First-principles data

compound, space group, case, method, remark, surface energy [J/m²]
Rb3CuSe2, #167, (10-10) slab, r²SCAN+rVV10, -, 0.37
Ag2CdSnTe4, #82, (110) slab, r²SCAN+rVV10, may be polar, 0.44
Nb3AuZn, #198, (210) slab, r²SCAN, -, 2.12
Y3NiGa10, #47, "(100) slab, non-spin-polarized", r²SCAN, -, 1.23
Sb10Te3, #166, (0001) slab, r²SCAN+D4, -, 0.18
NiZnAl4, #141, "(103) slab, non-spin-polarized", r²SCAN, -, 1.41
Au8GeS6, Pna21, (101) surface, r²SCAN, perhaps lowered by a distortion, 0.32
HfWSi, #62, (001) slab, r²SCAN+rVV10, -, 2.95